Computed values

formula, system, method, remark, result
non-crystalline In-Zn oxide of metal composition In:Zn = 1:2, "O atom (bonded to 4 Zn; 3.46 Å from the defect) at interstitial H (charge -1; as a hydroxyl; nearest metals Zn at 2.5 Å, Zn at 2.6 Å, Zn at 2.6 Å, In at 2.7 Å and In at 2.7 Å)", LAK on r2SCAN geometries, "such values missed their lab check; a learned potential made the glass; it may ionize in a larger cell; metals trap two of the electrons, and in HSE06 such forms are almost never as stable as charge +1; includes a lasting rearrangement of the glass", ¹⁷O quadrupole coupling constant (C_Q) 2.98 MHz
non-crystalline In-Ga oxide of metal composition In:Ga = 1:5, "O atom (of a hydroxyl; neighbours Ga at 1.93 Å (which has 4 O), Ga at 2.03 Å (5 O), In at 2.46 Å (6 O); H at 0.997 Å; 1.0 Å from the defect) at interstitial H (charge +1; as a hydroxyl; nearest metals Ga at 2.5 Å, In at 2.6 Å, Ga at 2.6 Å, Ga at 2.7 Å and In at 2.8 Å)", r2SCAN meta-GGA, such values missed their lab check; a learned potential made the glass, ¹⁷O quadrupole coupling constant (C_Q) -4.84 MHz; ηQ 0.60
amorphous In-Ga oxide (In:Ga = 2:1), "O atom (bonded to 1 In and 2 Ga; 2.93 Å from the defect) at an O vacancy (charge 0; the missing O was bonded to 1 In and 2 Ga; nearest metals Ga at 1.5 Å, In at 2.1 Å, Ga at 2.1 Å, In at 3.0 Å and In at 3.5 Å)", HSE06 on r2SCAN geometries, such values missed their lab check; a learned potential made the glass, ¹⁷O quadrupole coupling constant (C_Q) 6.23 MHz
amorphous In-Zn oxide (In:Zn = 5:1), "O atom (bonded to 4 In; 3.37 Å from the defect) at an O vacancy with one H 2.8 Å away (charge -1; as H on metal; the missing O was bonded to 3 In; the metals nearest to the vacant site are In at 1.5 Å, In at 1.9 Å, In at 2.3 Å, In at 2.8 Å and In at 3.4 Å)", LAK on r2SCAN geometries, "such values missed their lab check; a learned potential made the glass; metals trap two of the electrons, and in HSE06 such forms are almost never as stable as charge +1", ¹⁷O quadrupole coupling constant (C_Q) 0.89 MHz
amorphous InGaZnO_x (In/Ga/Zn molar ratio 1/2/1), "O atom (bonded to 2 Ga and 1 Zn; 3.09 Å from the defect) at interstitial H (charge -1; as a hydroxyl; nearest metals Zn at 2.5 Å, Zn at 2.5 Å, Ga at 2.6 Å, Ga at 2.6 Å and Ga at 2.9 Å)", LAK on r2SCAN geometries, "such values missed their lab check; a learned potential made the glass; metals trap two of the electrons, and in HSE06 such forms are almost never as stable as charge +1; includes a lasting rearrangement of the glass", ¹⁷O quadrupole coupling constant (C_Q) 5.75 MHz
amorphous InGaZnO4 (cooled at 3 K/ps), "O atom (bonded to 2 In and 1 Ga; 3.15 Å from the defect) at an O vacancy (charge +2; the missing O was bonded to 3 Ga; nearest metals Ga at 1.6 Å, Ga at 2.1 Å, Ga at 2.7 Å, Ga at 2.7 Å and In at 3.2 Å)", r2SCAN meta-GGA, such values missed their lab check; a learned potential made the glass; includes a lasting rearrangement of the glass, ¹⁷O quadrupole coupling constant (C_Q) -5.34 MHz; ηQ 0.56
non-crystalline In-Zn oxide of metal composition In:Zn = 2:1, "O atom (bonded to 3 In and 1 Zn; 3.81 Å from the defect) at interstitial H (charge +1; as a hydroxyl; nearest metals Zn at 2.4 Å, In at 2.6 Å, In at 2.8 Å, In at 2.9 Å and In at 3.0 Å)", LAK on r2SCAN geometries, "such values missed their lab check; a learned potential made the glass; the structure isn't a minimum in HSE06; the sign means little, as η is near 1", ¹⁷O quadrupole coupling constant (C_Q) -1.87 MHz
amorphous InGaZnO_x (In/Ga/Zn molar ratio 2/3/1), "O atom (bonded to 1 In and 2 Ga; 2.97 Å from the defect) at an O vacancy (charge +2; the missing O was bonded to 1 In and 2 Ga; nearest metals Ga at 2.4 Å, In at 2.5 Å, Ga at 3.4 Å, In at 3.4 Å and Ga at 3.4 Å)", LAK on r2SCAN geometries, such values missed their lab check; a learned potential made the glass; includes a lasting rearrangement of the glass, ¹⁷O quadrupole coupling constant (C_Q) 4.14 MHz
amorphous InGaZnO_x (In/Ga/Zn molar ratio 1/4/1), "O atom (bonded to 1 In and 2 Ga; 3.02 Å from the defect) at an O vacancy (charge 0; the missing O was bonded to 1 In, 1 Ga and 1 Zn; nearest metals Ga at 1.5 Å, In at 1.8 Å, Zn at 2.5 Å, Ga at 3.3 Å and Ga at 3.5 Å)", LAK on r2SCAN geometries, such values missed their lab check; a learned potential made the glass, ¹⁷O quadrupole coupling constant (C_Q) 6.41 MHz
amorphous In-Ga-Zn oxide (In:Ga:Zn = 3:2:1), "O atom (bonded to 1 In, 1 Ga and 2 Zn; to 1 Ga and 2 Zn without the defect; 3.76 Å from the defect) at an O vacancy holding one H (charge -1; as H on metal; the missing O was bonded to 1 In, 1 Ga and 2 Zn; nearest metals Ga at 1.8 Å, Zn at 1.8 Å, In at 2.4 Å, Zn at 2.4 Å and Ga at 2.6 Å)", r2SCAN meta-GGA, "such values missed their lab check; a learned potential made the glass; it may ionize in a larger cell; metals trap two of the electrons, and in HSE06 such forms are almost never as stable as charge +1", ¹⁷O quadrupole coupling constant (C_Q) 4.03 MHz; ηQ 0.68
amorphous In-Ga-Zn oxide (In:Ga:Zn = 1:3:2), "O atom (bonded to 2 Ga and 1 Zn at 1.84 to 2.10 Å), defect-free, quenched sample 8", r2SCAN with semicore states, such values missed their lab check; a learned potential made the glass, ¹⁷O quadrupole coupling constant (C_Q) 3.42 MHz
non-crystalline Ga-Zn oxide of metal composition Ga:Zn = 2:1, "O atom (bonded to 2 Ga and 1 Zn; 3.68 Å from the defect) at interstitial H (charge -1; as a hydroxyl; nearest metals Ga at 2.5 Å, Zn at 2.6 Å, Ga at 2.7 Å, Zn at 2.7 Å and Zn at 2.9 Å)", HSE06 on r2SCAN geometries, "such values missed their lab check; a learned potential made the glass; metals trap two of the electrons; includes a lasting rearrangement of the glass; the sign means little, as η is near 1", ¹⁷O quadrupole coupling constant (C_Q) 3.62 MHz
non-crystalline In-Ga oxide of metal composition In:Ga = 1:2, "O atom (bonded to 1 In and 2 Ga; 3.26 Å from the defect) at interstitial H (charge -1; as a hydroxyl; nearest metals Ga at 2.5 Å, Ga at 2.6 Å, In at 2.9 Å, In at 3.1 Å and Ga at 3.3 Å)", HSE06 on r2SCAN geometries, "such values missed their lab check; a learned potential made the glass; it may ionize in a larger cell; metals trap two of the electrons, and in HSE06 such forms are almost never as stable as charge +1", ¹⁷O quadrupole coupling constant (C_Q) 4.41 MHz
non-crystalline In-Zn oxide of metal composition In:Zn = 1:3, "O atom (bonded to 2 In and 2 Zn; 2.59 Å from the defect) at an O vacancy holding one H (charge -1; as H on metal; the missing O was bonded to 1 In and 3 Zn; nearest metals In at 1.5 Å, Zn at 1.8 Å, Zn at 1.9 Å, Zn at 2.2 Å and In at 3.3 Å)", LAK on r2SCAN geometries, "such values missed their lab check; a learned potential made the glass; it may ionize in a larger cell; metals trap two of the electrons, and in HSE06 such forms are almost never as stable as charge +1; the sign means little, as η is near 1", ¹⁷O quadrupole coupling constant (C_Q) -1.79 MHz
amorphous InGaZnO_x (In/Ga/Zn molar ratio 2/1/3), "O atom (bonded to 2 In, 1 Ga and 1 Zn; 3.84 Å from the defect) at interstitial H (charge -1; as H on metal; nearest metals Zn at 1.9 Å, In at 1.9 Å, Zn at 2.1 Å, Zn at 2.2 Å and In at 3.4 Å)", r2SCAN meta-GGA, such values missed their lab check; a learned potential made the glass; usually not the lowest form at this charge; includes a lasting rearrangement of the glass, ¹⁷O quadrupole coupling constant (C_Q) 1.84 MHz; ηQ 0.89
amorphous In-Ga oxide (In:Ga = 1:1), "O atom (bonded to 1 In and 2 Ga; 2.65 Å from the defect) at an O vacancy holding one H (charge -1; as H on metal; the missing O was bonded to 3 In and 1 Ga; nearest metals In at 1.6 Å, Ga at 1.7 Å, In at 2.4 Å, In at 2.4 Å and Ga at 3.6 Å)", LAK on r2SCAN geometries, "such values missed their lab check; a learned potential made the glass; metals trap two of the electrons, and in HSE06 such forms are almost never as stable as charge +1", ¹⁷O quadrupole coupling constant (C_Q) 4.72 MHz
amorphous Ga2O3, "O atom (bonded to 3 Ga; 3.87 Å from the defect) at interstitial H (charge +1; as a hydroxyl; nearest metals Ga at 2.4 Å, Ga at 2.7 Å, Ga at 3.1 Å, Ga at 3.3 Å and Ga at 3.3 Å)", r2SCAN meta-GGA, such values missed their lab check; a learned potential made the glass, ¹⁷O quadrupole coupling constant (C_Q) 4.51 MHz; ηQ 0.71
amorphous InGaZnO_x (In/Ga/Zn molar ratio 3/1/1), "O atom (bonded to 4 In; 2.90 Å from the defect) at an O vacancy (charge +2; the missing O was bonded to 2 In and 1 Ga; nearest metals Ga at 2.1 Å, In at 2.2 Å, In at 2.3 Å, In at 3.1 Å and Zn at 3.4 Å)", HSE06 on r2SCAN geometries, such values missed their lab check; a learned potential made the glass, ¹⁷O quadrupole coupling constant (C_Q) -1.89 MHz
non-crystalline Ga-Zn oxide of metal composition Ga:Zn = 5:1, "O atom (bonded to 3 Ga at 1.82 to 1.95 Å), defect-free, quenched sample 5", LAK on r2SCAN geometries, such values missed their lab check; a learned potential made the glass, ¹⁷O quadrupole coupling constant (C_Q) 5.83 MHz
amorphous InGaZnO_x (In/Ga/Zn molar ratio 1/1/2), "O atom (bonded to 4 Zn; 2.94 Å from the defect) at an O vacancy (charge +2; the missing O was bonded to 1 Ga and 3 Zn; nearest metals Zn at 2.1 Å, Zn at 2.3 Å, Ga at 2.9 Å, Zn at 2.9 Å and Zn at 3.4 Å)", r2SCAN meta-GGA, such values missed their lab check; a learned potential made the glass, ¹⁷O quadrupole coupling constant (C_Q) -1.24 MHz; ηQ 0.81
non-crystalline Ga-Zn oxide of metal composition Ga:Zn = 1:1, "O atom (bonded to 1 Ga and 2 Zn; 2.74 Å from the defect) at interstitial H (charge +1; as a hydroxyl; nearest metals Ga at 2.4 Å, Zn at 2.5 Å, Ga at 2.6 Å, Zn at 3.1 Å and Zn at 3.1 Å)", LAK on r2SCAN geometries, such values missed their lab check; a learned potential made the glass; includes a lasting rearrangement of the glass, ¹⁷O quadrupole coupling constant (C_Q) 4.24 MHz
amorphous InGaZnO_x (In/Ga/Zn molar ratio 10/1/1), "O atom (bonded to 3 In and 1 Ga; 3.28 Å from the defect) at an O vacancy (charge +2; the missing O was bonded to 4 In; nearest metals In at 2.3 Å, In at 2.5 Å, In at 2.5 Å, In at 3.1 Å and In at 3.6 Å)", HSE06 on r2SCAN geometries, such values missed their lab check; a learned potential made the glass, ¹⁷O quadrupole coupling constant (C_Q) 3.50 MHz
non-crystalline Ga-Zn oxide of metal composition Ga:Zn = 1:5, "O atom (bonded to 1 Ga and 3 Zn; 3.00 Å from the defect) at an O vacancy (charge 0; the missing O was bonded to 2 Ga and 1 Zn; nearest metals Ga at 1.3 Å, Ga at 1.5 Å, Zn at 2.6 Å, Zn at 3.1 Å and Zn at 3.1 Å)", r2SCAN meta-GGA, such values missed their lab check; a learned potential made the glass, ¹⁷O quadrupole coupling constant (C_Q) 1.35 MHz; ηQ 0.52
amorphous InGaZnO_x (In/Ga/Zn molar ratio 2/1/2), "O atom (bonded to 1 In, 1 Ga and 2 Zn; 2.83 Å from the defect) at an O vacancy holding one H (charge -1; as H on metal; the missing O was bonded to 1 In, 1 Ga and 1 Zn; nearest metals Ga at 1.5 Å, Zn at 1.9 Å, In at 2.0 Å, Zn at 3.4 Å and Zn at 3.7 Å)", HSE06 on r2SCAN geometries, "such values missed their lab check; a learned potential made the glass; it may ionize in a larger cell; metals trap two of the electrons, and in HSE06 such forms are almost never as stable as charge +1", ¹⁷O quadrupole coupling constant (C_Q) 1.74 MHz